Crystal & Space group & Method & Im(ñ) of the film at 365 nm & n (film, λ = 365 nm) \\
\hline
Al$_2$CaSi$_2$ & P-3m1, trigonal & r2SCAN, with independent particles & 3.19 & 3.62 \\
bismuth oxytelluride (Bi$_2$O$_2$Te) & Amm2, orthorhombic & r2SCAN with the gap of HSE06, with independent particles & 2.23 & 3.72 \\